{"formula": "fluorinated m-ZrO2(-111), F areal density 18.0 × 10¹⁴ cm⁻²", "case": "reaction Zr* + 4 F* + 2 SiBr4(g) → Zr vacancy + ZrF2Br2(g) + 2 SiFBr3(g) at a top Zr atom (originally bonded to 6 F; already out on the surface, 6.4 Å from its lattice site), in a rebuilt form of the surface, 1.33 nm² cell", "xc": "HSE06-D3(BJ)//r2SCAN+rVV10", "remark": "r2SCAN+rVV10 missed its lab check on which materials etch; the surface has many rebuilt forms, and lower ones may exist; the surface is metastable, as it has a lower form", "overall reaction energy per atom removed [eV]": 1.89}
{"formula": "surface-fluorinated bixbyite In2O3(111) (F coverage: 3.4 atoms/nm²)", "case": "reaction In(NMe3)* + 3 F* → In vacancy + InF3(NMe3)(g) at a top In atom (originally bonded to 3 O and 3 F), 1.78 nm² cell", "xc": "RPBE//r2SCAN+rVV10", "remark": "not checked against measurements; a state may be metastable", "desorption energy of the etching product [eV]": 2.24}
{"formula": "bulk AlAs (F-43m) in which 3.12% of the aluminum sites are occupied by carbon (impurity density 6.8×10²⁰ cm⁻³)", "case": "periodic array of neutral dopants, at the undoped r2SCAN lattice, no spin-orbit coupling", "xc": "TASK on r2SCAN geometries", "remark": "not checked against measurements", "total magnetic moment per dopant [μB]": 0.93, "local spin moment m_C [μB]": 0.15, "magnetic moment on the atoms neighboring C [μB]": 0.18}
{"formula": "the second transition state in the aqueous cleavage of the Ge-O bond of GeF3-OSi(OH)3 (a cluster model of a silicate of Ge) by HF", "case": "3 further explicit waters, etchant at 1 mol/L, associative path; at this point: Ge-F forms and H transfer", "xc": "ωB97M-V/SMD//B3LYP-D4", "bond order (Wiberg) of the Ge–O linkage to the departing fragment": 0.71, "intrinsic atomic orbital partial charge on the central germanium atom [e]": 1.90, "IAO atomic charge on the departing O atom [e]": -0.98, "Wiberg bond index (WBI) for the incipient Ge–F bond": 0.04}
{"formula": "HfC", "sg": "Fm-3m", "case": "Sc migration by the vacancy mechanism, on Hf's site, paired with a vacancy of Hf", "xc": "optB86b-vdW on r2SCAN geometries", "remark": "not checked against measurements; a lower path may be missing; activation energies built on it missed their lab check", "migration barrier in all three dimensions [eV]": 5.53, "highest saddle-point energy for solute jumps, relative to the most stable solute–vacancy pair [eV]": 5.53}
{"formula": "gaseous Mo(NtBu)(OH)2", "case": "name: (tert-butylimido)dihydroxomolybdenum", "xc": "G0W0@ωB97X-D3(BJ)//ωB97X-D3(BJ)", "remark": "not checked against measurements; a ground state's spin is unsure", "negative of the energy of occupied level 19 relative to vacuum, counted from the highest, degenerate levels grouped [eV]": 30.2}
{"formula": "hexagonal La2O3", "sg": "P-3m1, No. 164", "case": "Co_La, charge +1, spin 5/2, about C3v symmetry, nucleus: La with 7 O at 2.36 to 2.67 Å, 3.99 Å from the atom with the most spin, mean of 6 alike", "xc": "PBEsol on HSE06 geometries", "net unpaired spin inside the atomic Voronoi polyhedron [electrons]": 0.008}
{"formula": "4H-CSi", "case": "B_Si-O_i pair, 4H polytype, charge -1, Cs symmetry, local vibrational mode: the 3rd highest of 5", "xc": "r2SCAN", "remark": "may lie within the host's longitudinal optical band", "harmonic vibrational frequency shift on substituting ¹⁰B for the defect's ¹¹B [1/cm]": 17.3, "harmonic ¹⁶O → ¹⁸O isotope shift for the defect O atom [1/cm]": -2.9, "Δν_harm (¹²C→¹³C, one C at 1.42 Å from defect O) [1/cm]": -8.8}
{"formula": "Pd in place of one Ti atom 4.2 Å below the TiN(100) surface", "xc": "rev-vdW-DF2", "remark": "this method missed its lab check on pure metals", "substitutional energy of Pd at the Ti site (μ_Pd and μ_Ti from the pure solids) [eV]": 6.30}
{"formula": "hexagonal GaN", "case": "Be_Ga-V_Ga pair, charge -2, spin 1, about C1 symmetry", "xc": "DD-PBE0 on HSE06 geometries", "total spin-up minus spin-down population of the Be atoms [electrons]": 0.00, "total spin-up minus spin-down population of the Ga atoms [electrons]": -0.01, "total spin-up minus spin-down population of the N atoms [electrons]": 2.02}
{"formula": "gas-phase ion-pair formation e⁻ + WF5(SMe) → WF5⁻ + SMe⁺ (rearranged) + e⁻", "xc": "ωB97M-V//ωB97X-D3(BJ)", "remark": "not checked against measurements; far from the other functionals", "thermodynamic threshold (T = 0 K) [eV]": 7.64}
{"formula": "amorphous InGaO_x (In/Ga = 1/1)", "case": "O atom (bonded to 3 In and 1 Ga; 2.92 Å from the defect) at interstitial H (charge -1; as H on metal; nearest metals Ga at 1.8 Å, In at 2.1 Å, In at 2.3 Å, In at 3.0 Å and Ga at 3.3 Å)", "xc": "HSE06 on r2SCAN geometries", "remark": "such values missed their lab check; a learned potential made the glass; usually not the lowest form at this charge", "¹⁷O quadrupolar coupling constant C_Q [MHz]": 2.15}